[optPBE-vdW] Nb7C2N5 (Immm), Immm order with 29% unlike pairs (remark: doubtful: it includes the strain energy of another functional's geometry): relative energy vs. the Immm ordering with 48% heteroatomic pairs = 9.288 meV atom⁻¹
[DFT (PBEsol)] BiO₂Sm₂ (No. 139): volume = 21 Å³/atom
[BEEF-vdW] Ta11W (Cmmm), +3% biaxial strain in the (001) plane: calculated E_gap = 0.0 eV
[HSE06 hybrid DFT] FeH₆LiNa₂ (No. 164), ↑↑↓: magnetization M = 0.0 μ_B/atom